First-principles data

According to HSE06 on r²SCAN geometries, a Ga atom (bonded to 4 O at 1.80 to 1.93 Å) in InGaZnO4 in a low-density amorphous state at 5.24 g/cm³ (non-defective cell, melt-quench realization 3) (remark: such values missed their lab check; a learned potential made the glass) has a quadrupole coupling C_Q of ⁷¹Ga of 20.0 MHz.